First-principles data

r2SCAN molecular dynamics gives one impact of a neutral 15 eV He atom on clean W(100) (θ = 0° from the surface normal, impact parameter b = 0.53 Å (W, top layer) and 1.73 Å (W, depth 1.5 Å), T_slab = 0 K, depth = 0 at the topmost host atom, negative above) (remark: one trajectory, not a mean) a distance from the projectile to its nearest atom (at 14.3 fs) of 1.75 Å, a distance from the projectile to its nearest atom (at 16.9 fs) of 2.36 Å, a distance from the projectile to its nearest atom (at 22 fs) of 2.71 Å, a distance from the projectile to its nearest atom (at 24.5 fs) of 2.76 Å, a distance from the projectile to its nearest atom (at 27 fs) of 2.97 Å and a distance from the projectile to its nearest atom (at 32 fs) of 3.70 Å.